Simulation summary

[PBEsol] Co diffusion along the (21-31) twin boundary in hcp Ru (remark: the same calculation in r2SCAN missed its lab check): energy of the segregated solute minus that at its most stable site in bulk Ru = -0.50 eV